According to hybrid DFT (HSE06), phosphorus substituting for silicon (PSi) in β-Si₃N₄ (charge 0, spin 1/2, about C1 symmetry, nucleus: Si with 4 N at 1.73 to 1.79 Å, 2.59 Å from the atom with the most spin) (remark: this charge is never the stable one; the isotropic part lacks core polarization) has an isotropic ²⁹Si hyperfine coupling a of 0.97 MHz and an axial ²⁹Si hyperfine coupling b (A∥ = a + 2b) of -8.42 MHz.

According to r2SCAN on HSE06 geometries, a substitutional antimony atom complexed with a substitutional carbon atom (SbSi–CSi) in Si (charge 0, spin 1/2, about C3v symmetry, nucleus: Si with 4 Si at 2.35 to 2.37 Å, 3.49 Å from the atom with the most spin, mean of 3 alike) (remark: the isotropic part lacks core polarization) has an isotropic ²⁹Si hyperfine coupling a of -12.3 MHz and an axial ²⁹Si hyperfine coupling b (A∥ = a + 2b) of -0.89 MHz.

According to PBEsol on HSE06 geometries, Ge on Si's site next to N on O's site in α-quartz SiO2 (space group P3221) (charge 0, spin 1/2, about C1 symmetry, nucleus: Si with 3 O at 1.60 to 1.61 Å and 1 N at 1.71 Å, 1.71 Å from the atom with the most spin) (remark: the isotropic part lacks core polarization) has an isotropic ²⁹Si hyperfine coupling a of 34.7 MHz and an axial ²⁹Si hyperfine coupling b (A∥ = a + 2b) of 0.80 MHz.

According to r2SCAN on HSE06 geometries, oxygen at an interstitial site complexed with boron substituting for carbon (Oᵢ–B_C) in 4H-SiC (4H polytype, charge 0, spin 1/2, on the hexagonal site of C, about Cs symmetry, nucleus: Si with 4 C at 1.88 to 1.89 Å, 4.66 Å from the atom with the most spin) (remark: this charge is never the stable one; the isotropic part lacks core polarization) has an isotropic ²⁹Si hyperfine coupling a of -37.6 MHz and an axial ²⁹Si hyperfine coupling b (A∥ = a + 2b) of -4.96 MHz.

According to r2SCAN on HSE06 geometries, copper at an interstitial site (Cuᵢ) in zinc-blende Si₀.₅Ge₀.₅ (space group #216) (an ordered alloy, charge 0, spin 1/2, about Td symmetry, nucleus: Si with 4 Ge at 2.40 Å, 9.9 Å from the atom with the most spin, mean of 12 alike) (remark: probably depends on the cell's size; the isotropic part lacks core polarization) has an isotropic ²⁹Si hyperfine coupling a of -4.52 MHz and an axial ²⁹Si hyperfine coupling b (A∥ = a + 2b) of -0.45 MHz.